MgVO3 in No. 63, P_O defect (2-fold site), substitution level 1/18; PBEsol (remark: doubtful); calculated widest gap near the Fermi level: 0.510 eV
NiPt3Pd8Tl4 in No. 139; r2SCAN; density of states within about 0.4 eV of the Fermi level: 0.722 states/eV per atom; spin polarisation near the Fermi level: -20.60 %; largest spin moment on one atom: 0.964 μB; energy of mixing from PtPd2Tl and NiPd2Tl in the P4/mmm structure: -1.49 meV/atom
ScIn2N3 (11-20) in No. 156, film thickness 7.0 Å; r2SCAN; electron affinity: 3.59 eV
LaZnAsN (11-20) in No. 160, film thickness 5.9 Å; AM05; work function: 3.63 eV
FeGa in R-3m, Bi substituting for Ga (site 1 of 3), 1 in 13; SOGGA (remark: doubtful: it includes the strain energy of another functional's geometry); substitution energy: 2.55 eV
CrPt5, slab cut parallel to the (010) plane, ~12 Å thick, outermost Pt replaced by Ni; PBEsol+SOC; work function: 4.69 eV
BaAgSi (11-20) in No. 194, film thickness 10.9 Å; MS0 (remark: doubtful: it includes the strain energy of another functional's geometry); surface energy: 0.75 J/m²
C15 ZrCo2 in Fd-3m, Hf substituting for Zr, 1 in 8; MS-B86bl; density of states within about 0.4 eV of the Fermi level: 1.218 states/eV per atom
PbZnTe2, neutral V_Pb defect in a sheet, simulation box of 36 atoms; r2SCAN; electron affinity: 5.68 eV
MoAs in No. 156, neutral Mo_i defect, simulation box of 36 atoms; optPBE-vdW; density of states within about 0.4 eV of the Fermi level: 0.557 states/eV per atom
infinite-layer CaCuO2, Ni_Cu defect, substitution level 1/8; HSE06; net spin moment of the cell: 1 μB; largest spin moment on one atom: 0.673 μB
LaCu4AsP2 in P4/nmm; WC; density of states within about 0.4 eV of the Fermi level: 0.182 states/eV per atom